[HSE12s+SOC] AgRuScY (#99): theoretical band gap = 0.0 eV
[AM05] MgCa5(11-20) surface (#187), slab thickness = 3.8 Å: electron work function = 1.5 eV
[rMS-RPBEl] SnPd12Sc3 (#123): electronic density of states near the Fermi level (within about 0.4 eV) = 0.641 states/eV per atom
[HSE06] ordered Hf0.5Zr1.5S3(010) surface (#12), slab thickness = 10.7 Å: theoretical band gap = 0.0 eV